Simulation summary

- Hf2Bi3Sb3 [Cm]: DFT-LDA volume 25.3 Å3/atom